Calculated properties

Q: What does MS2 give for USOCl2 (space group R3m) (remark: doubtful: it includes the strain energy of another functional's geometry)?
A: The ΔH_mix relative to UO2Cl2 (R-3m) and US2Cl2 (R-3m) is 12.24 meV atom⁻¹.